reaction cyclo[C(CH2CH3)CH2CH2CHCH]* → EtCpH* + H* on Ru(0001), EtCpH: 1-ethylcyclopentadiene / rev-vdW-DF2 (remark: not checked against measurements) / reaction energy (each species adsorbed separately) -0.41 eV
methylated amorphous SiO2 (a model of SiOCH), with 2.8 Si-CH3 and 1.4 OH per nm², reaction O-H* + SiH(NMe2)3 → O-SiH(NMe2)2* + HNMe2 (SiH(NMe2)3 = tris(dimethylamino)silane), 1.45 nm² cell / r2SCAN+rVV10 (remark: not checked against measurements; one patch of a glass that a learned potential made; the gaseous product is hardly bound there; the slab may have a lower form) / reaction energy (from the separated reactants to the adsorbed products) -0.68 eV
the reaction Si2H6* → SiH3SiH2* + H* on Mo(111) / optB88-vdW//rev-vdW-DF2 (remark: not checked against measurements) / reaction energy (each species adsorbed separately) -1.45 eV
a-Al₂O₃ (F coverage: 7.2 nm⁻²), reaction aniline → NHPh* + H* (by N-H scission), 1.11 nm² cell / optB88-vdW//r2SCAN+rVV10 (remark: not checked against measurements; one patch of a glass that a learned potential made; the slab has a lower form) / reaction energy (from the separated reactants to the adsorbed products) -0.54 eV
a-HfO₂ with an OH site density of 6.7 sites/nm², reaction [CH3O3S]* + Hf(NMe2)4 → NMe2* + [CH3O3S]Hf(NMe2)3* (Hf(NMe2)4 = tetrakis(dimethylamido)hafnium) at a full inhibitor layer of methanesulfonic acid (bound by MeSO3H + OH* → CH3SO3* + H2O; 4.2 per nm²), less one molecule per cell,, 1.19 nm² cell / r2SCAN+rVV10 (remark: not checked against measurements; in the adsorbed product the ligand only bridges to the surface; one patch of a glass that a learned potential made; the reference layer relaxed to a lower form) / reaction energy (from the separated reactants to the adsorbed products) -0.71 eV
the reaction CHCCHC* → CCHC* + CH* on Ir(111) / optB88-vdW//rev-vdW-DF2 (remark: not checked against measurements) / reaction energy (each species adsorbed separately) -0.01 eV
bare W(110), reaction Mo(C6H6)2 → Mo(C6H6)* + C6H6* at a full inhibitor layer of butanethiol (bound by BuSH → C4H9* + S* + ½ H2; 2.7 per nm²), 1.48 nm² cell / r2SCAN+rVV10 (remark: not checked against measurements; a spectator ligand has slipped on or left its metal; a structure isn't fully relaxed; the inhibitors move aside, over an unknown barrier) / reaction energy (from the separated reactants to the adsorbed products) -1.09 eV
cleavage of hydrogen from surface-bound SiHOH, with SiOH and H both staying adsorbed, on tetragonal WSi₂(112) terminated by silicon / r2SCAN+rVV10//rev-vdW-DF2 (remark: not checked against measurements) / reaction energy (each species adsorbed separately) -0.22 eV
a-TiO₂ with an OH site density of 4.1 sites/nm², reaction [C6H5N]H* + Ru(EtCp)2 → [C6H5N]Ru(EtCp)* + EtCpH (Ru(EtCp)2 = bis(ethylcyclopentadienyl)ruthenium) at a full inhibitor layer of aniline (bound by aniline + OH* → C6H6N* + H2O; 2.7 per nm²), 1.46 nm² cell / r2SCAN+rVV10 (remark: not checked against measurements; one patch of a glass that a learned potential made; the separated products may be too high) / reaction energy (from the separated reactants to the separated products) 1.37 eV
non-crystalline Si₃N₄ with 4.3 surface NH₂ and 4.3 surface NH per square nanometer, reaction [C11H19O2]* + Ru(tmm)(CO)3 → [C11H19O2]Ru(tmm)(CO)2* + CO (Ru(tmm)(CO)3 = tricarbonyl(trimethylenemethane)ruthenium) at a full inhibitor layer of 2,2,6,6-tetramethyl-3,5-heptanedione (enol) (bound by Hthd + NH2* → C11H19O2* + NH3; 1.7 per nm²), 1.16 nm² cell / r2SCAN+rVV10 (remark: not checked against measurements; its edge-sharing tetrahedra may be unusually reactive; one patch of a glass that a learned potential made; the slab has a lower form) / reaction energy (from the separated reactants to the adsorbed products) 1.60 eV / reaction energy (from the separated reactants to the separated products) 1.62 eV
surface reaction MoI₄* + H* → MoI₃* + HI* on the Si-terminated Mo₃Si(110) surface / RPBE//rev-vdW-DF2 (remark: this method puts whole depositions too far uphill) / reaction energy (each species adsorbed separately) 0.11 eV
Ni(CO)₄* dissociation to Ni(CO)₃* and CO* on the mixed Ni/Si termination of NiSi(010) (b < a < c setting) / optB88-vdW//rev-vdW-DF2 (remark: this method puts whole depositions too far uphill) / reaction energy (each species adsorbed separately) -0.82 eV
reaction Si2H6* → 2 SiH3* on Si-terminated hexagonal MoSi2(10-11) / r2SCAN+rVV10//rev-vdW-DF2 (remark: not checked against measurements) / reaction energy (each species adsorbed separately) -1.61 eV
reaction BC* → B* + C* on Al-terminated γ-TiAl(110) / RPBE//rev-vdW-DF2 (remark: not checked against measurements) / reaction energy (each species adsorbed separately) 0.63 eV
otherwise clean Si(001)-2×1, with its top layer of Ge, reaction SiH2CH3* → SiH2* + CH3* (decomposition of an adsorbed fragment; the group's CH3 moves to a surface Ge atom that is two bonds from its site, and its Si atom bonds to a surface Ge atom that is two bonds from its site) at the two atoms of one dimer (Ge-SiH2CH3 and Ge-H), 2.36 nm² cell / rev-vdW-DF2//r2SCAN+rVV10 (remark: not checked against measurements; a state with two lone dangling bonds may have a lower, spin-polarized form) / reaction energy 0.47 eV